Calculated properties

crystal  symmetry  case  measured  functional  remark  result
(101) Ir1 Zr2 surface  No. 140  d_slab = 10.6 Å  -  optB88-vdW  -  work function φ 3.37 eV
(101) In1 K1 Te2 surface  No. 140  d_slab = 8.5 Å  -  RPBE+D3  -  calculated smallest direct gap 1.534 eV
Ge3 N8 Si2 Sn1  No. 160  Sb_Si center (6-fold site), 1 out of 4  -  DFT-PBEsol  -  calculated width of the largest electronic gap close to E_F 1.943 eV; calculated energy separation between the highest filled and lowest empty states 0.000 eV
Al1 In1 O3  No. 155  -  -  DFT-PBEsol  -  static k value 13.1
(001) rock-salt PbSe surface  -  d_slab = 9.2 Å  -  DFT-PBE  doubtful: it includes the strain energy of another functional's geometry  surface energy γ 0.21 J/m2
Ag1 Cs4 Na1 S8 Ta2  No. 22  -  -  DFT-PBEsol  -  ρ_calc 4.057 g/cm^3; average distance from each atom to its closest neighbor 2.639 angstrom; a-axis lattice constant 6.167 angstrom; lattice constant b 14.04 angstrom; lattice parameter c 24.21 angstrom; avg. distance from Ag to its 4 NNs 2.565 angstrom
Cu  Fm-3m  Li substituting for Cu, 1 in 27  -  PET-OMat-S (machine-learned potential)  -  substitutional energy -0.23 eV
Al1 C1 Cr1 Nb1  No. 187  -  -  PET-OMat-S (machine-learned potential)  -  enthalpy of formation -0.31 eV/atom
Al2PAs  Pm  S substituting for P (site 1 of 3), 8.33% S  -  DFT-r2SCAN  -  a-axis lattice constant 6.823 angstrom; lattice constant b 3.932 angstrom; lattice parameter c 9.644 angstrom; average distance from the impurity site to the 4 nearest atoms 2.461 angstrom; lattice volume change on a per-atom basis -0.360 %
Ge1 Si1 W1  No. 107  Ga_Ge center, 1 out of 9  -  DFT-PBEsol  -  density of states within about 0.4 eV of the Fermi energy 0.225 states/eV per atom
(112̄0) Cu1 In1 Se2 surface  No. 156  d_slab = 6.1 Å  Cu1 In1 Se2 (chalcopyrite, I-42d): electron affinity 4.58 eV (300 K)  DFT-PBEsol  -  E_vac − E_CBM 4.45 eV
4H-Ag  P63/mmc  (0001) surface, 16.4 Å film  Ag (Fm-3m): work function 4.26 eV (pure bulk)  DFT-r2SCAN  doubtful  work function φ 4.36 eV